Simulation summary

Rb2Sn2(NH3) (P21/c) by r2SCAN + spin-orbit coupling => valence spin splitting 0.00 meV, valence spin splitting coefficient α 0.00 eV Å, conduction spin splitting 0.00 meV, conduction spin splitting coefficient α 0.00 eV Å
cubic intermetallic PaCu$_{5}$ (F-43m, no. 216) by r2SCAN + spin-orbit coupling => valence spin splitting 160 meV, conduction spin splitting 18 meV
orthorhombic Ba$_{3}$Al$_{2}$As$_{4}$ (barium aluminum arsenide) (Pnma, no. 62) by r2SCAN + spin-orbit coupling => valence spin splitting 0.00 meV, valence spin splitting coefficient α 0.00 eV Å, conduction spin splitting 0.00 meV, conduction spin splitting coefficient α 0.00 eV Å
monoclinic RbCO$_{2}$N$_{5}$ (Cc, no. 9) by r2SCAN + spin-orbit coupling => valence spin splitting 1 meV, conduction spin splitting 0.00 meV
monoclinic C$_{7}$H$_{13}$NO$_{4}$ (Pc, no. 7) by r2SCAN + spin-orbit coupling => valence spin splitting 1 meV, conduction spin splitting 0.00 meV
CaZnAsCl (R-3m) by r2SCAN + spin-orbit coupling => valence spin splitting 0.00 meV, valence spin splitting coefficient α 0.00 eV Å, conduction spin splitting 0.00 meV, conduction spin splitting coefficient α 0.00 eV Å
MgSnGe2Cl8 (P-1) by r2SCAN + spin-orbit coupling => valence spin splitting 0.00 meV, valence spin splitting coefficient α 0.00 eV Å, conduction spin splitting 0.00 meV, conduction spin splitting coefficient α 0.00 eV Å
tetragonal ordered MgTe$_{0.5}$S$_{0.5}$ (I-42d, no. 122) by r2SCAN + spin-orbit coupling => valence spin splitting 0.00 meV, conduction spin splitting 0.00 meV
monoclinic C$_{5}$H$_{3}$BrN$_{2}$S (P2$_{1}$/c, no. 14) by r2SCAN + spin-orbit coupling => valence spin splitting 0.00 meV, valence spin splitting coefficient α 0.00 eV Å, conduction spin splitting 0.00 meV, conduction spin splitting coefficient α 0.00 eV Å
tetragonal LiGaCl$_{4}$ (lithium gallium chloride) (I-4, no. 82) by r2SCAN + spin-orbit coupling => valence spin splitting 0.00 meV, valence spin splitting coefficient α 0.06 eV Å, conduction spin splitting 0.00 meV
monoclinic NaMg$_{3}$(HPO$_{4}$)$_{2}$(PO$_{4}$) (C2/c, no. 15) by r2SCAN + spin-orbit coupling => valence spin splitting 0.00 meV, valence spin splitting coefficient α 0.00 eV Å, conduction spin splitting 0.00 meV, conduction spin splitting coefficient α 0.00 eV Å
monoclinic BiCl (bismuth chloride) (C2/m, no. 12) by r2SCAN + spin-orbit coupling => valence spin splitting 0.00 meV, valence spin splitting coefficient α 0.00 eV Å, conduction spin splitting 0.00 meV, conduction spin splitting coefficient α 0.00 eV Å
K2NaGaO3 (Cmme) by r2SCAN + spin-orbit coupling => valence spin splitting 0.00 meV, valence spin splitting coefficient α 0.00 eV Å, conduction spin splitting 0.00 meV, conduction spin splitting coefficient α 0.00 eV Å
orthorhombic ZnBr$_{2}$·2H$_{2}$O (Immm, no. 71) by r2SCAN + spin-orbit coupling => valence spin splitting 0.00 meV, valence spin splitting coefficient α 0.00 eV Å, conduction spin splitting 0.00 meV, conduction spin splitting coefficient α 0.00 eV Å
triclinic C$_{19}$H$_{11}$NO$_{2}$RuS (P-1, no. 2) by r2SCAN + spin-orbit coupling => valence spin splitting 0.00 meV, valence spin splitting coefficient α 0.00 eV Å, conduction spin splitting 0.00 meV, conduction spin splitting coefficient α 0.00 eV Å
monoclinic Na$_{2}$Pb$_{3}$ThSe$_{6}$ (sodium lead thorium selenide) (C2/m, no. 12) by r2SCAN + spin-orbit coupling => valence spin splitting 0.00 meV, valence spin splitting coefficient α 0.00 eV Å, conduction spin splitting 0.00 meV, conduction spin splitting coefficient α 0.00 eV Å
trigonal ordered Sr$_{0.5}$Ca$_{0.5}$CuAs (P-3m1, no. 164) by r2SCAN + spin-orbit coupling => valence spin splitting 0.00 meV, valence spin splitting coefficient α 0.00 eV Å, conduction spin splitting 0.00 meV, conduction spin splitting coefficient α 0.00 eV Å
C4H6N2O3 (P212121) by r2SCAN + spin-orbit coupling => valence spin splitting 0.00 meV, conduction spin splitting 0.00 meV
orthorhombic intermetallic LaNbRh$_{2}$Bi$_{2}$ (Pmn2$_{1}$, no. 31) by r2SCAN + spin-orbit coupling => valence spin splitting 31 meV, valence spin splitting coefficient α 0.54 eV Å, conduction spin splitting 12 meV
trigonal Cs$_{3}$AgCd$_{2}$Br$_{8}$ (cesium silver cadmium bromide) (P-3m1, no. 164) by r2SCAN + spin-orbit coupling => valence spin splitting 0.00 meV, valence spin splitting coefficient α 0.00 eV Å, conduction spin splitting 0.00 meV, conduction spin splitting coefficient α 0.00 eV Å
orthorhombic Ba$_{5}$In$_{4}$Te$_{4}$S$_{7}$ (Imm2, no. 44) by r2SCAN + spin-orbit coupling => valence spin splitting 44 meV, valence spin splitting coefficient α 0.44 eV Å, conduction spin splitting 0.00 meV, conduction spin splitting coefficient α 0.18 eV Å
monoclinic CsS$_{2}$IO$_{8}$ (C2/m, no. 12) by r2SCAN + spin-orbit coupling => valence spin splitting 0.00 meV, valence spin splitting coefficient α 0.00 eV Å, conduction spin splitting 0.00 meV, conduction spin splitting coefficient α 0.00 eV Å
orthorhombic KGaF$_{4}$ (potassium gallium fluoride) (Pnma, no. 62) by r2SCAN + spin-orbit coupling => valence spin splitting 0.00 meV, valence spin splitting coefficient α 0.00 eV Å, conduction spin splitting 0.00 meV, conduction spin splitting coefficient α 0.00 eV Å
orthorhombic AgInSeS (I2$_{1}$2$_{1}$2$_{1}$, no. 24) by r2SCAN + spin-orbit coupling => valence spin splitting 4 meV, valence spin splitting coefficient α 0.14 eV Å, conduction spin splitting 0.00 meV, conduction spin splitting coefficient α 0.09 eV Å
triclinic Li$_{2}$TeO$_{3}$ (P-1, no. 2) by r2SCAN + spin-orbit coupling => valence spin splitting 0.00 meV, valence spin splitting coefficient α 0.00 eV Å, conduction spin splitting 0.00 meV, conduction spin splitting coefficient α 0.00 eV Å
orthorhombic AuInS$_{2}$ (gold indium sulfide) (Ibam, no. 72) by r2SCAN + spin-orbit coupling => valence spin splitting 0.00 meV, valence spin splitting coefficient α 0.00 eV Å, conduction spin splitting 0.00 meV, conduction spin splitting coefficient α 0.00 eV Å
rhombohedral SrMgPH (R-3m, no. 166) by r2SCAN + spin-orbit coupling => valence spin splitting 0.00 meV, valence spin splitting coefficient α 0.00 eV Å, conduction spin splitting 0.00 meV, conduction spin splitting coefficient α 0.00 eV Å
rhombohedral NaTl$_{2}$InBr$_{6}$ (sodium thallium indium bromide) (R-3, no. 148) by r2SCAN + spin-orbit coupling => valence spin splitting 0.00 meV, valence spin splitting coefficient α 0.00 eV Å, conduction spin splitting 0.00 meV, conduction spin splitting coefficient α 0.00 eV Å
tetragonal Rb$_{2}$HfI$_{2}$Cl$_{4}$ (I4/mmm, no. 139) by r2SCAN + spin-orbit coupling => valence spin splitting 0.00 meV, valence spin splitting coefficient α 0.00 eV Å, conduction spin splitting 0.00 meV, conduction spin splitting coefficient α 0.00 eV Å
monoclinic Re$_{3}$S$_{4}$Cl (P2$_{1}$/c, no. 14) by r2SCAN + spin-orbit coupling => valence spin splitting 0.00 meV, valence spin splitting coefficient α 0.00 eV Å, conduction spin splitting 0.00 meV, conduction spin splitting coefficient α 0.00 eV Å
monoclinic C$_{6}$H$_{6}$AgNO$_{4}$ (P2$_{1}$/c, no. 14) by r2SCAN + spin-orbit coupling => valence spin splitting 0.00 meV, valence spin splitting coefficient α 0.00 eV Å, conduction spin splitting 0.00 meV, conduction spin splitting coefficient α 0.00 eV Å
orthorhombic CsRb$_{2}$Ba$_{2}$Br$_{7}$ (cesium rubidium barium bromide) (Imm2, no. 44) by r2SCAN + spin-orbit coupling => valence spin splitting 2 meV, conduction spin splitting 0.00 meV